| Compound | Symmetry | Case | Theory | Remark | Net magnetic moment [μB/atom] | measured |
|---|---|---|---|---|---|---|
| NiAuAg2 | R3m | - | r2SCAN | - | 0.14 | - |
| MoRh2Al3 | P4/mmm | - | r2SCAN | - | 0.10 | - |
| Ru2CoNi2Al3 | R3m, #160 | - | MS0 | - | 0.37 | - |
| EuFCl | P4/nmm, #129 | - | WC | - | 2.33 | - |
| EuCaMgPAs | Cmc21, #36 | - | HSE06 | - | 1.40 | - |
| TaFe4Zn | F-43m, #216 | - | HISS | - | 1.44 | - |
| InCrFBrCl | Pmmm, #47 | superlattice period 3 + 3 | PBEsol | - | 0.80 | - |
| Co4Fe2AlGa | P4/mmm, #123 | superlattice period 1 + 1 | HISS | - | 1.39 | - |
| CoCuAuNi2 | P4mm, #99 | superlattice period 1 + 1 | r2SCAN | - | 0.58 | - |
| MnCu2Ag2ZnAl2 | P4mm, #99 | superlattice period 1 + 1 | vdW-DF-cx | - | 0.43 | - |
| LuHfMnNi2 | Pmmn, #59 | superlattice period 2 + 2 | N12 | doubtful: it relaxed to a cell whose proportions differ from the given one's by over 8% | 0.47 | - |
| SrCo2Ga | Pmmn | - | r2SCAN | - | 0.68 | - |
| CoPd2InSb | P-6m2, #187 | - | LDA | doubtful | 0.02 | - |
| MoIrCo2 | Amm2, #38 | - | r2SCAN | - | 0.48 | - |
| MnFeNi4Ga2 | P4/mmm | - | PBEsol | - | 0.91 | - |
| Y2Co4SiGe | Amm2 | 1 + 1 superlattice | PBEsol | - | 0.05 | - |
| FeNiAu2 | P4mm, #99 | - | PBEsol+SOC | - | 0.84 | - |
| NbTaCo3Ir | R3m, #160 | - | r2SCAN | - | 0.82 | - |
| MnFeCo6Ga4 | Cmmm, #65 | superlattice period 1 + 1 | LDA (VWN) | - | 0.78 | - |
| Heusler Co2MnGa | - | - | r2SCAN | - | 1.08 | saturation moment per atom = 1.01 μB (L21, spontaneous magnetisation at 4.2 or 5 K) |
| Fe4Co2MnNi | Pmmm, #47 | superlattice period 1 + 1 | WC | doubtful | 1.07 | - |
| NaCuMnSe2 | P3m1, #156 | - | PBEsol | - | 1.00 | - |
| B19 TiAu martensite | - | - | HSE06 | - | 0.66 | - |
| MnAg4ZnAl2 | P4/mmm | - | r2SCAN | - | 0.48 | - |